Calculated properties

## Mn5Ge3 (10-10)/Cu (110)
r2SCAN+rVV10 results
work of separation: 2.48 J m⁻²
minimum distance across the interface d_min: 2.34 angstrom
contact potential V_c: 0.281 eV

## MoSi2 (110)/SrZnF4 (001), lattice match 2
r2SCAN+rVV10 results
remark: this method failed a lab check: work of separation
work of separation: 0.753 J m⁻²

## Cu (111)/Ta-terminated TaN (0001) (tungsten carbide structure)
r2SCAN+rVV10 results
work of separation: 4.52 J m⁻²
min(W_sep, 2γ_metal): 3.71 J m⁻²
contact angle (CA): 0 degrees
interface spacing: 2.24 angstrom

## Pb(001) on W2C(111) (ζ-Fe2N structure)
r2SCAN+rVV10 results
work of separation: 1.96 J m⁻²
min(W_sep, 2γ_metal): 0.933 J m⁻²
contact angle (CA): 0 degrees
interface spacing: 1.74 angstrom